Computed values

At the HSE level, Tc on Si's site in 4H-SiC (P63mc) (4H polytype, charge +1, spin 1, on the quasi-cubic site of Si, about C3v symmetry, nucleus: Tc with 4 C at 1.97 to 1.99 Å, part of the defect and with the most spin) (remark: not checked against measurements) shows a CQ(⁹⁹Tc) of -6.35 MHz and a quadrupolar asymmetry parameter ηQ of 0.00.
At the DD-PBE0 on HSE06 geometries level, Tc on Ga's site in β-Ga2O3 (C2/m) (charge +2, spin 1, on the Ga site with 6 O at a mean 2.00 Å, about C1 symmetry, nucleus: Tc with 6 O at 1.84 to 2.05 Å, part of the defect and with the most spin) (remark: not checked against measurements) shows a CQ(⁹⁹Tc) of 37.7 MHz.